Computed values

K2PuCl6 (space group C2/m) / PBEsol / average distance d_avg from K to the 5 nearest atoms: 3.212 angstrom